Computed values

DFT (r2SCAN) predicts that Mo at the symmetric tilt GB in hcp Ru with boundary plane (10-11) and tilt axis [1-210] (substituting for Ru, 1.52 solute atoms per nm²) has a closest Mo-Ru approach of 2.62 Å, a Bader charge of the Mo solute of 0.85 e and an extra boundary-normal displacement of the grains compared with the clean boundary (positive = expansion) of 0.02 Å.